Computed values

Within HSE06, Ba on the Zr site (Ba_Zr) in baddeleyite (zirconium dioxide) (total magnetic moment 1 μB for q = +1 and 0 μB for q = 0) (remark: the same atoms are lower as another defect) is found to have a transition level above valence band (+1/0) of 0.73 eV and a transition level below conduction band (+1/0) of 4.56 eV.
Within a mean-field microkinetic model on rev-vdW-DF2 (worse than guessing on published processes), thermal atomic layer deposition of W on W(110) using W((CH3)3CN)2(N(CH3)2)2 followed by HCOOH (doses: 10 Pa for 2 s then 100 Pa for 10 s, with 5 s purges) (remark: this model missed its lab check; the model has no sink for the precursor's carbon, so any that stays limits growth; saturation is unsure, as dense layers rebuild the surface; no growth of W; that may be false, as this functional puts deposition too far uphill) is found to have a net W growth per cycle (400 °C) of 0.035 atoms/nm².
CH2CHCH adsorbed on Si-terminated IrSi(011) (axes b < a < c) with 15.3 Si per nm² adsorbed beforehand (supercell area of 1.57 nm²) was studied in r2SCAN+rVV10//rev-vdW-DF2 (remark: the same calculation in rev-vdW-DF2 missed its lab check on clean surfaces; the surface itself rearranges; an adsorbed state may be short-lived; the layer is metastable), where its formation energy (against CH4(g) and H2(g)) equals 2.60 eV and its change in adsorption energy from the clean surface (positive if weaker) equals 0.11 eV.
Within rev-vdW-DF2, an ordered monolayer of the thiol C6H5F9S (R-SH → RS* + H*, R = 1H,1H,2H,2H-perfluorohexyl, H* on a surface anion) on bare TiO2(110) in the rutile structure (remark: this kind of calculation missed its lab check; sensitive to the slab's thickness; at one density or more, protons moved, so the layer isn't quite the equation's product) is found to have a packing density with the lowest energy per molecule (out of 2.09, 2.61 and 3.49) of 2.09 molecules/nm².
Gd on the Ga site (Gd_Ga) in β-gallium(III) oxide (C2/m) (neutral defect on the octahedrally coordinated Ga site) was studied in r2SCAN, where its distance from Gd to O (the 3 nearest O) equals 2.17 Å, its stretching force constant between Gd and O (the 3 nearest O) equals 9.3 eV/Å², its distance from Gd to O (the 4th nearest O) equals 2.29 Å, its stretching force constant between Gd and O (the 4th nearest O) equals 4.8 eV/Å², its distance from Gd to O (the 5th to 6th nearest O) equals 2.34 Å and its stretching force constant between Gd and O (the 5th to 6th nearest O) equals 3.4 eV/Å².
Within ωB97M-V/SMD//B3LYP-D4, INT1 on the aqueous pathway for F⁻ scission of the Si–Si bond of the silicon model cluster Si(SiH3)(OH)2–SiH3 (no further explicit waters, etchant at 1 mol/L, associative path; at this point: adduct) is found to have a Si-Si Wiberg bond order (bond to the leaving group) of 0.85, an intrinsic atomic orbital charge on the central Si of 1.27 e, an intrinsic atomic orbital charge on the leaving Si of 0.24 e and a Si-F Wiberg bond order (new bond) of 0.41.
Al self-diffusion along the coincidence interface of Al(111) with N-terminated TiN(111) (near-coincidence 13:12 cell, rotated through 16.1°, TiN layer under -1.7% and -1.7% in-plane strain) was studied in r2SCAN (remark: this method missed its lab check; an idealized interface; the clean interface may be only metastable), where its formation energy of the Al vacancy equals 0.29 eV and its formation energy of the Al self-interstitial equals 2.04 eV.
An Al atom (bonded to 3 C, and to N of the surface) of intact adsorbed AlMe3 on β-Si3N4(10-10) (4.5 NH2/nm², 4.5 NH/nm²) (adsorbed at a surface density of 0.76 × 10¹⁴ per cm²) was studied in r2SCAN on r2SCAN+rVV10 geometries, where its Bader charge of Al (ground state) equals 2.31 e, its Bader charge of Al (with the core hole, counting its charge) equals 2.38 e and its adsorbate's gain of Bader electrons with the core hole (which overstates the charge transfer) equals 0.19.
The recoil ejection of CuO from the surface of surface obtained by adding 1.5 O atoms per nm² to bare Cu(111) (outward-normal kick to the whole CuO group incl. shared ligands, 9 Cu-Cu and 2 O-Cu bonds to the surface, Cu 1.09 Å below the highest atom, 0.66 nm² cell, 0 K, single trajectory at 7.744 eV recoil) was studied in r2SCAN molecular dynamics, where its force pulling the CuO back (at 13.43 fs) equals 2.87 eV/Å, its force pulling the CuO back (at 26.17 fs) equals 3.12 eV/Å, its force pulling the CuO back (at 41.91 fs) equals 3.44 eV/Å, its force pulling the CuO back (at 61.77 fs) equals -0.08 eV/Å, its force pulling the CuO back (at 81.8 fs) equals 1.06 eV/Å and its force pulling the CuO back (at 100.89 fs) equals 2.66 eV/Å.
interstitial oxygen near the interface between Si2N2O and Si(001) (1.8 Å deep on the Si side of interface 2, 2 Si bonds for q = 0, 2 Si bonds for q = -2, EF = E_VBM(Si), μ from O2 molecules) was studied in HSE06 (remark: one site in one model; not checked against measurements), where its formation energy (charge 0) equals -3.65 eV, its formation energy (charge -1) equals 0.06 eV and its formation energy (charge -2) equals 0.72 eV.
the reaction N2H4* → NH2NH* + H* on Ru(10-15) precovered with 1.2 chd per nm² (1.69 nm² cell, chd: 1,3-cyclohexadiene) was studied in r2SCAN+rVV10//rev-vdW-DF2 (remark: the same calculation in rev-vdW-DF2 missed its lab check on clean surfaces' barriers), where its activation barrier from the adsorbed reactant equals 0.70 eV and its reverse activation barrier from the separately adsorbed products equals 1.61 eV.
Within r2SCAN, Mg/Si co-substituted wurtzite GaN with cation-site fractions of 8.33% Mg and 8.33% Si ((0001) film, in-plane biaxial strain +2%, a single quasi-random Ga40Mg4Si4N48 configuration) (remark: not checked against measurements) is found to have an electromechanical coupling kt² of 3.1 %.
Within r2SCAN, an In vacancy next to an O vacancy (V_In–V_O) in bixbyite indium(III) oxide (In site with O coordination number 6 and average bond distance 2.19 Å, supercell moment 2 μB for charge +3, 1 μB for charge +2) (remark: the same atoms are lower as another defect; one charge would lose its carrier to a band; the host itself traps this carrier about as well; this method missed its lab check) is found to have a transition level above valence band (+3/+2) of -0.30 eV and a transition level below conduction band (+3/+2) of 1.96 eV.
the transition state of the gas-phase abstraction Rh(EtCp)(CO)2 + OH → Rh(cyclo[C(CHCH3)CHCHCHCH])(CO)2 + H2O (doublet-state reaction) was studied in ωB97X-D3(BJ), where its magnitude of the imaginary frequency equals 1694 cm-1, its Rh-O distance (additional bond between the two reactants) equals 2.45 Å, its Rh-O Mayer bond order (additional bond between the two reactants) equals 0.31, its total Hirshfeld charge on the first reactant's atoms equals 0.24 e and its net spin population on the first reactant's atoms equals 0.77.
Within r2SCAN+rVV10, the band of the bend of OH bonded to Si (one mode per cell) at the reacting site before the step O-H* + SiMe3(NMe2) → O-SiMe3* + HNMe2 on dried amorphous SiO2 with strained, exposed Si sites and 1.4 free OH/nm² (1.5 nm² surface cell) (remark: one small patch, and a learned potential made the glass) is found to have a share of the named motion in the band of 70 %.
A surface Al atom (bonded to 3 O, and to N of the adsorbate; 0.4 Å above the adsorbate-free surface's top heavy atom; Al-O 1.73 to 1.75 Å, Al-adsorbate N 1.94 Å) beside intact adsorbed Ta(NMe2)5 on clean α-Al2O3(0001) slab (adsorbed at a surface density of 0.73 × 10¹⁴ per cm²) was studied in r2SCAN on r2SCAN+rVV10 geometries (remark: partly dissociated, with a bond stretched by over 18%; at best metastable, as a reacted form is lower), where its Bader charge of Al (ground state) equals 2.46 e and its Bader charge of Al (with the core hole, counting its charge) equals 2.92 e.